First-principles data

NaTl2In3Br6 (space group C2/m) was studied in r²SCAN+rVV10, where its conduction-band effective mass along b equals 0.29 m_0, its electron effective mass along [101] equals 0.36 m_0 and its effective electron mass at 3° to the [10−1] direction equals 0.53 m_0.
YAg2InS4 (space group Imma) was studied in r²SCAN, where its a-axis electron effective mass equals 0.25 m_0, its electron effective mass along [001] equals 0.29 m_0 and its conduction-band effective mass along b equals 0.38 m_0.